| Crystal | Symmetry | Theory | Result |
|---|---|---|---|
| tetragonal YSi₃ | I4/mmm | r2SCAN | absorption cross section per unit volume of a small sphere in water from 400 to 700 nm 9.2 μm²/μm³; absorption cross section per unit volume of a small sphere in water from 700 to 1350 nm 3.7 μm²/μm³ |
| bismoclite (BiOCl) | - | r²SCAN+rVV10 | density-of-states mass of conduction electrons 0.38 m0; N_C (300 K) 5.8e+18 cm⁻³; gap to the next-higher conduction band 0.47 eV; hole effective mass m_p* 1.1 m0; hole DOS effective mass 4.0 m0; effective DOS N_v (T = 300 K) 2e+20 cm⁻³ |